underdense amorphous InGaZnO4 of density 4.75 g/cm³, O atom (bonded to 2 In and 1 Ga at 1.86 to 2.11 Å), defect-free, quenched sample 3 by r2SCAN with semicore states (remark: such values missed their lab check; a learned potential made the glass) → ¹⁷O C_Q 4.95 MHz